With DFT (PBEsol), we obtain for tetragonal Na$_2$Au$_2$Zn (I4/mmm, #139) an energy of formation of -0.02 eV/atom.